Compound, Symmetry, Method, Remark, Electron effective mass [electron masses]
Cs2ScLuS4, "P-3m1, #164", TM, -, 0.54
PbCd2Se2S, "Cm, #8", r²SCAN, -, 0.73
Ca4TaSbN6, "C2, #5", EV93, doubtful, 0.64
CsYSTe, R3m, WC, -, 0.45
Li2MgBr2Cl2, "Cmmm, #65", TM, -, 0.34
NaLiZnPbSe4, "Pc, #7", GGA-PBEsol, -, 0.21
RbLiMoO4, "I-4, #82", EV93, -, 2.65
MgCu2SiTe3Se, "Cm, #8", DFT-LDA, doubtful, 0.10